## BiGaO₃ [R3c, #161]
r2SCANh results
theoretical least direct gap: 4.50 eV
density: 9.01 g/cm³
energy above competing phases: 58 meV/atom

## MgBeSe2 [I-42d]
hybrid DFT (HSE06) results
theoretical least direct gap: 3.62 eV

## double perovskite Sr₂CdWO₆ [P2₁/c, #14]
hybrid DFT (HSE06) results
theoretical least direct gap: 4.74 eV

## TlAgMgHgS₄ [I4̄, #82]
DFT (r2SCAN) results
theoretical least direct gap: 0.53 eV

## Hg7SnP4Br6 [P213]
hybrid DFT (HSE06) results
theoretical least direct gap: 2.75 eV
theoretical band gap with spin-orbit coupling: 2.69 eV

## BeSnP₂ [I4̄2d, #122]
hybrid DFT (HSE06) results
theoretical least direct gap: 1.73 eV
theoretical band gap with spin-orbit coupling: 1.58 eV

## SrCaZn2O4 [P21/m]
hybrid DFT (HSE06) results
theoretical least direct gap: 3.90 eV
theoretical band gap with spin-orbit coupling: 3.90 eV

## BiSb₃O₆ [P4₃32, #212]
hybrid DFT (HSE06) results
theoretical least direct gap: 3.78 eV

## Zn2TeO5 [Cmcm]
hybrid DFT (HSE06) results
theoretical least direct gap: 3.21 eV
theoretical band gap with spin-orbit coupling: 3.21 eV
density: 5.68 g/cm³
energy above competing phases: 30 meV/atom

## BiGaO₄ [P2/c, #13]
hybrid DFT (HSE06) results
theoretical least direct gap: 1.17 eV

## RaSi₂O₅ [Pnma, #62]
hybrid DFT (HSE06) results
theoretical least direct gap: 6.45 eV
theoretical band gap with spin-orbit coupling: 6.27 eV
density: 4.71 g/cm³
energy above competing phases: -7 meV/atom

## Y₂O(SeO₃)₂ [I4/m, #87]
hybrid DFT (HSE06) results
theoretical least direct gap: 5.40 eV

## Li₄Sr₃Si₂N₆ [Cm, #8]
hybrid DFT (HSE06) results
theoretical least direct gap: 3.64 eV
theoretical band gap with spin-orbit coupling: 3.64 eV

## Cs₂AgYBr₄Cl₂ [I4/mmm, #139]
r2SCAN+rVV10 results
theoretical least direct gap: 4.25 eV

## AuInSe₂ [R3̄m, #166]
DFT (r2SCAN) results
theoretical least direct gap: 0.54 eV

## Cr₄O₃(AsO₄)₂ [P1̄, #2]
hybrid DFT (HSE06) results
theoretical least direct gap: 3.40 eV

## W₄Si₁₁N₂₀ [P3̄m1, #164]
hybrid DFT (HSE06) results
theoretical least direct gap: 3.04 eV
theoretical band gap with spin-orbit coupling: 2.66 eV

## ZrGeO4 [I41/a]
hybrid DFT (HSE06) results
theoretical least direct gap: 5.98 eV
density: 6.07 g/cm³

## Cu₂ZnSiSe₂S₂ [C2, #5]
hybrid DFT (HSE06) results
theoretical least direct gap: 2.05 eV
theoretical band gap with spin-orbit coupling: 2.02 eV
density: 4.64 g/cm³
energy above competing phases: 11 meV/atom

## Ni(IO3)2 [P21]
r2SCAN+U results
theoretical least direct gap: 3.59 eV

## Ag₂CuPO₄ [P1, #1]
hybrid DFT (HSE06) results
theoretical least direct gap: 2.24 eV
theoretical band gap with spin-orbit coupling: 1.71 eV
density: 5.78 g/cm³
energy above competing phases: 91 meV/atom

## Zn6Sc5N9 [R-3m]
DFT (LDA) results
theoretical least direct gap: 1.15 eV

## Cd4Se3S [P-43m]
hybrid DFT (HSE06) results
theoretical least direct gap: 1.60 eV
theoretical band gap with spin-orbit coupling: 1.49 eV

## Pb2ZrTiO6 [P4mm]
hybrid DFT (HSE06) results
theoretical least direct gap: 3.97 eV
density: 7.81 g/cm³
energy above competing phases: 29 meV/atom

## Li2ZnSe2 [Pmm2]
hybrid DFT (HSE06) results
theoretical least direct gap: 2.81 eV
theoretical band gap with spin-orbit coupling: 2.69 eV

## NaLi₂NbSi₄O₁₂ [P2/c, #13]
hybrid DFT (HSE06) results
theoretical least direct gap: 4.21 eV

## CaMgMo₆Se₈ [P1̄, #2]
hybrid DFT (HSE06) results
theoretical least direct gap: 1.92 eV
theoretical band gap with spin-orbit coupling: 1.80 eV

## Sn₄SF₆ [R3, #146]
hybrid DFT (HSE06) results
theoretical least direct gap: 3.47 eV

## LaYAl2O6 [P21/m]
hybrid DFT (HSE06) results
theoretical least direct gap: 6.10 eV

## GaAl2BO6 [Pnma]
hybrid DFT (HSE06) results
theoretical least direct gap: 6.44 eV
theoretical band gap with spin-orbit coupling: 6.36 eV
density: 4.49 g/cm³
energy above competing phases: 23 meV/atom

## Ac₂ScGaO₆ [P2₁/c, #14]
hybrid DFT (HSE06) results
theoretical least direct gap: 5.84 eV

## LuScAl₂O₆ [Pmn2₁, #31]
hybrid DFT (HSE06) results
theoretical least direct gap: 6.97 eV
density: 6.40 g/cm³
energy above competing phases: 38 meV/atom